Simulation summary

Compound; Space group; Functional; Density [g/cm³]; Energy above competing phases [meV/atom]; Cohesive energy [eV/atom]; States at Fermi level [per eV per atom]
ZrCsSe2; R-3m, no. 166; r2SCAN+rVV10; 5.68; 65; 4.60; 0.47